compound	space group	theory	calculated smallest direct gap [eV]
Mg₄HgSTe₄	R3m	MS0	0.896